Calculated properties

NaHoGeO<sub>4</sub> in Pnma was studied in r2SCAN, where its shortest Ge–O distance equals 1.73 Å, its shortest Ho–O distance equals 2.20 Å and its shortest Na–O distance equals 2.36 Å.

Cu<sub>2</sub>ZnSiSe<sub>2</sub>S<sub>2</sub> in C2 was studied in r2SCAN (remark: signs depend on the cell's orientation), where its piezoelectric coefficient d<sub>34</sub> equals -1.3 pC/N and its piezoelectric coefficient d<sub>36</sub> equals -1.0 pC/N.

N-type conduction in CaP in P-62m was studied in r2SCAN with spin–orbit coupling (remark: The undoped crystal's own electrons and holes change the coefficient by 10 μV/K or more up to 10¹⁸ per cm³ at 600 K and up to 10¹⁹ at 900 K, and the second set's often at heavier doping and lower temperature too. Those values hang on the gap, and on giving electrons and holes the same relaxation time. r2SCAN usually makes a gap too narrow. HSE06 gives these bands a gap of 0.97 eV), where its thermoelectric power (TEP) at 900 K with doping of 1e+18 per cubic centimetre equals -205 μV/K, its thermoelectric power (TEP) at 900 K with doping of 1e+19 per cubic centimetre equals -430 μV/K, its thermoelectric power (TEP) at 900 K with doping of 1e+20 per cubic centimetre equals -301 μV/K and its thermoelectric power (TEP) at 900 K with doping of 1e+21 per cubic centimetre equals -147 μV/K.

Within r2SCAN, Cs<sub>2</sub>PtF<sub>6</sub> in P-3m1 (at 300 K) is found to have a lattice contribution to the thermal conductivity parallel to a of 0.96 W m⁻¹ K⁻¹, a κ<sub>ph</sub> ∥ b of 0.96 W m⁻¹ K⁻¹ and a lattice part of the thermal conductivity along c of 0.69 W m⁻¹ K⁻¹.

Within r2SCAN, SrMn<sub>2</sub>S<sub>4</sub> in Fdd2 (at 600 K) is found to have a phonon thermal conductivity (κ<sub>ph</sub>) of 1.3 W m⁻¹ K⁻¹, a κ<sub>L</sub> (isotopically pure) of 1.3 W m⁻¹ K⁻¹, a lattice thermal conductivity of a polycrystal with 100 nm grains of 1.0 W m⁻¹ K⁻¹, a lattice thermal diffusivity α<sub>L</sub> of 0.69 mm²/s, a C<sub>V</sub> per unit volume of 1.84 MJ/(m³ K) and an anharmonic phonon linewidth as a percentage of phonon frequency (weighted by heat capacity) of 4.5.

Ba<sub>3</sub>Te<sub>2</sub>O<sub>9</sub> in P6<sub>3</sub>/mmc was studied in r2SCAN, where its most intense Raman peak equals 757 cm^-1, its integrated intensity of the strongest Raman line as a percentage of the total equals 37, its Raman efficiency dS/dΩ of the most intense line equals 270 ×10⁻⁹ per cm per sr, its summed Raman efficiency ΣS_i (all peaks) equals 710 ×10⁻⁹ per cm per sr and its ⟨ε<sub>∞</sub>⟩ equals 3.58.

N-type conduction in matlockite PbClF was studied in r2SCAN with spin–orbit coupling, where its maximum power factor per unit relaxation time (PF/τ) at room temperature equals 14 ×10¹⁰ W/(m K² s), its maximum power factor per unit relaxation time (PF/τ) at 600 K equals 31 ×10¹⁰ W/(m K² s) and its maximum power factor per unit relaxation time (PF/τ) at 900 K equals 45 ×10¹⁰ W/(m K² s).

Within HSE06 with spin–orbit coupling, CaTiS<sub>3</sub> in Pnma is found to have an intrinsic σ/τ along the a axis at 600 K of 0.00042 ×10¹⁸ per Ω m s, an intrinsic σ/τ along the a axis at 900 K of 0.022 ×10¹⁸ per Ω m s, an undoped conductivity σ along lattice vector b divided by scattering time τ at 600 K of 0.00067 ×10¹⁸ per Ω m s, an undoped conductivity σ along lattice vector b divided by scattering time τ at 900 K of 0.029 ×10¹⁸ per Ω m s, a relaxation-time-normalized electrical conductivity of the undoped crystal parallel to the c axis at 600 K of 0.00042 ×10¹⁸ per Ω m s and a relaxation-time-normalized electrical conductivity of the undoped crystal parallel to the c axis at 900 K of 0.021 ×10¹⁸ per Ω m s.

SrIn<sub>2</sub>N<sub>2</sub> in P6<sub>3</sub>/mmc was studied in r2SCAN, where its average on-site IFC (Sr) equals 129 N/m, its average on-site IFC (In) equals 157 N/m and its average on-site IFC (N) equals 146 N/m.

PdCuAsO in P4/nmm (at 300 K) was studied in r2SCAN (remark: metallic, and in good metals electrons carry most of the heat; the lattice part leaves out scattering by electrons, so may be too high), where its phonon thermal conductivity (κ<sub>ph</sub>) equals 4.6 W m⁻¹ K⁻¹, its κ<sub>L</sub> (isotopically pure) equals 4.6 W m⁻¹ K⁻¹, its lattice thermal conductivity of a polycrystal with 100 nm grains equals 3.6 W m⁻¹ K⁻¹, its lattice thermal diffusivity α<sub>L</sub> equals 2.0 mm²/s, its C<sub>V</sub> per unit volume equals 2.26 MJ/(m³ K) and its anharmonic phonon linewidth as a percentage of phonon frequency (weighted by heat capacity) equals 3.7.

Positive charge carriers (holes) in SmOBr in P4/nmm was studied in HSE06, where its thermoelectric power (TEP) at room temperature with doping of 1e+18 per cubic centimetre equals 668 μV/K, its thermoelectric power (TEP) at room temperature with doping of 1e+19 per cubic centimetre equals 471 μV/K, its thermoelectric power (TEP) at room temperature with doping of 1e+20 per cubic centimetre equals 280 μV/K and its thermoelectric power (TEP) at room temperature with doping of 1e+21 per cubic centimetre equals 111 μV/K.

Ca<sub>3</sub>ZnGe<sub>5</sub>O<sub>14</sub> in P321 was studied in r2SCAN, where its powder SHG coefficient equals 1.07 pm/V, its max. d<sub>SHG</sub> (all polarizations parallel) equals 1.55 pm/V and its Miller's ratio equals 0.082 pm/V.